First-principles data

According to r²SCAN, Th2PbC2 (C2/c, monoclinic) has a theoretical density of 10.27 g cm⁻³, a cohesive energy of 6.46 eV per atom and a density of states at the Fermi level of 0.422 per eV per atom.
According to r²SCAN, Hf2NiAs(100) (P21/m, monoclinic) (no spin) has a work function φ of 4.2 eV.
As measured, Cr (Im-3m) has a bulk modulus of 160.2 GPa. At the the RPA on the bulk modulus (on r²SCAN's orbitals) level, Cr (Pm-3n) shows a bulk modulus in the random-phase approximation of 235 GPa.
According to r²SCAN, Zr2MoCd (Fm-3m, cubic) has a magnetic moment per atom of 0.0 μB per atom.
According to HSE06, K2Pb3MnO8 (R3m, rhombohedral) has a maximum local magnetic moment of 4.20 μ_B, a volume magnetization μ0M of 0.00 T and an energy change from FM to the most stable non-FM ordering of -2 meV per magnetic atom.
According to HSE06, NaSr3RuO6 (R-3c, rhombohedral) has a computed Eg^dir of 2.93 eV.
According to HSE06, ZnHfO3 (R-3c) has a computed band gap of 5.2 eV.
According to r²SCAN, Co21Ge2B6 (Fm-3m, cubic) has a compression modulus of 231 GPa.
According to r²SCAN, SrLaMgRuO6 (Pc, monoclinic) has a ΔEf of -2.7 eV per atom.
As measured, FeRh (Pm-3m) has a saturation moment per atom of 1.85 μB (CsCl-type, polycrystal, 52.0 at.% Rh; high-temperature ferromagnetic phase, extrapolated to 0 K, magnetization). According to r²SCAN, B2 FeRh (Pm-3m) has a magnetic moment per atom of 2.2 μB per atom.
According to r²SCAN, Li2Cu2ZrSe4 (I-42m) has a volume of 23 Å3/atom.
According to a photovoltaic cell's simulation (drift-diffusion, with HSE06's gap and AMSET on r²SCAN's bands), InAl4Sb5 (Imm2, orthorhombic) has a solar cell efficiency of 9.3 %, a solar cell fill factor in sunlight of 77 %, a Jsc/Pin under sunlight of 166 mA/W and an open-circuit voltage under solar illumination of 0.72 V.
At the r²SCAN level, Ca2Pt2Ge (C2/c) shows a theoretical density of 8.57 g cm⁻³, a decomposition energy ΔEd (compound minus competing phases) of -23 meV/atom, a cohesive energy of 4.91 eV per atom and a density of states at the Fermi level of 0.46 per eV per atom.
According to AFQMC on cohesion (with the RPA's size correction), ZrSnO4 (Cmmm, orthorhombic) has an atomisation energy per atom calculated with AFQMC of 6.261 eV per atom and a relative correlation contribution to the cohesive energy of 37 %.
According to r²SCAN, Na2H4Te2O7 (P-1, triclinic) has a theoretical density of 3.56 g cm⁻³, a decomposition energy ΔEd (compound minus competing phases) of -10 meV/atom and a cohesive energy of 3.69 eV per atom.
At the r²SCAN level, In3O4 (Fd-3m) shows a modulus of elasticity in shear of 36 GPa and an E-modulus of 100 GPa.
At the r²SCAN+rVV10 level, HgCd2Te2Se(100) (Cmc21, orthorhombic) shows a surface energy per unit area of 0.3 J/m^2.
At the r²SCAN level, Ta2CrB2 (P4/mbm, tetragonal) shows a theoretical density of 12.82 g cm⁻³, a decomposition energy ΔEd (compound minus competing phases) of -21 meV/atom, a cohesive energy of 7.08 eV per atom and a density of states at the Fermi level of 0.27 per eV per atom.
At the r²SCAN level, HfTiRu2(102) (P4/mmm, tetragonal) shows a work function φ of 4.4 eV.
According to r²SCAN, AgCu3Se3 (R-3) has a modulus of elasticity in shear of 11 GPa and an E-modulus of 31 GPa.
According to r²SCAN, Cu2Cr3SbS8 (R-3m, rhombohedral) has a computed band gap of 0.0 eV.
According to HSE06 with spin-orbit coupling, CdSn2As2 (R-3m, rhombohedral) has a computed band gap of 0.0 eV.
According to r²SCAN, Cu3VTe3Se (R3m, rhombohedral) has a volume of 25 Å3/atom.
At the r²SCAN level, lithium tetrahydridoborate (LiBH4) (Ama2, orthorhombic) (remark: the crystal is unstable) shows a decomposition energy per H2 released of 0.53 eV per molecule.